Computed values

Crystal  Space group  System  Theory  Result
Lu6TaO12  #148  -  optPBE-vdW  mean density of states in a window of roughly ±0.4 eV centred on E_F 0.501 states/eV per atom
MnFeNi6  #123  -  DFT (PBEsol)  mean density of states in a window of roughly ±0.4 eV centred on E_F 0.926 states/eV per atom; near-E_F spin polarization -16.18 %; maximum spin magnetic moment on a single atom 3.182 μB
Hf10PdPt  #12  -  DFT (PBEsol)  mean density of states in a window of roughly ±0.4 eV centred on E_F 1.071 states/eV per atom
Hf2TiSnTe6S2  #10  -  rev-vdW-DF2  mean density of states in a window of roughly ±0.4 eV centred on E_F 0.415 states/eV per atom
Hf3Cr2In3  #71  spin polarization neglected  mBEEF  mean density of states in a window of roughly ±0.4 eV centred on E_F 1.057 states/eV per atom
Sc5Ge3  #193  uniaxial strain ε = +1.6% along [1-100]  r2SCAN+rVV10  mean density of states in a window of roughly ±0.4 eV centred on E_F 0.583 states/eV per atom; E_strain 3.027 meV per atom; uniaxial stress (tension positive) 3.030 GPa
Hf3NbSe8  #187  -  DFT (r2SCAN)  mean density of states in a window of roughly ±0.4 eV centred on E_F 0.333 states/eV per atom
Ti2NbCo8Al  #69  ε_biax = +2% in the (001) plane, all other strains zero  DFT (PBEsol)  mean density of states in a window of roughly ±0.4 eV centred on E_F 1.125 states/eV per atom; E_strain 14.08 meV per atom; mean in-plane normal stress in the tension-positive convention 9.207 GPa
Co2Ni3Pt3Al4  #6  at 5 GPa  DFT (r2SCAN)  mean density of states in a window of roughly ±0.4 eV centred on E_F 0.572 states/eV per atom; near-E_F spin polarization -29.54 %; maximum spin magnetic moment on a single atom 1.771 μB
NbPtAg3Pd  #12  -  DFT (LDA)  mean density of states in a window of roughly ±0.4 eV centred on E_F 0.688 states/eV per atom
Cr2TaWN4  #156  -  DFT (r2SCAN)  mean density of states in a window of roughly ±0.4 eV centred on E_F 0.497 states/eV per atom
LaAg3O4  #223  -  TM  mean density of states in a window of roughly ±0.4 eV centred on E_F 0.340 states/eV per atom